Calculations on gaseous SiH2Cl⁻ (singlet, anion of: chlorosilyl radical) with ωB97X-D3(BJ) yield a harmonic vibrational wavenumber (mode 1 of 6, in increasing order) of 377 cm-1, a harmonic vibrational wavenumber (mode 2 of 6, in increasing order) of 702 cm-1, a harmonic vibrational wavenumber (mode 3 of 6, in increasing order) of 754 cm-1, a harmonic vibrational wavenumber (mode 4 of 6, in increasing order) of 979 cm-1, a harmonic vibrational wavenumber (mode 5 of 6, in increasing order) of 1945 cm-1 and a harmonic vibrational wavenumber (mode 6 of 6, in increasing order) of 1957 cm-1.
Calculations on the gas-phase dissociative ionization e⁻ + CF3CH=CHCF3 → CF3CHCH + CF3⁺ + 2 e⁻ (parent molecule: (E)-1,1,1,4,4,4-hexafluoro-2-butene) with r2SCAN-D4//ωB97X-D3(BJ) yield a thermochemical onset at 0 K of 13.41 eV.
Calculations on the band of the Hf-O stretch of OH bonded to Hf (one mode per cell) at the reacting site after the step O-H* + HfI4 → O-HfI3* + HI on hydroxylated monoclinic HfO2(-111), with 2.3 terminal OH and 2.3 bridging OH per nm² (1.3 nm² cell) with rev-vdW-DF2 (remark: not checked against measurements; the product may have lower forms) yield an infrared intensity per cell for polarization perpendicular to the surface of 16 km/mol.
Calculations on Bi interstitial in a-Al2O3 (net charge +3, mean of per-cell minimum-energy sites) with DFT-r2SCAN (remark: this method missed its lab check; a learned potential made the glass) yield a shortest Bi–X distance (X = any atom) of 2.18 Å.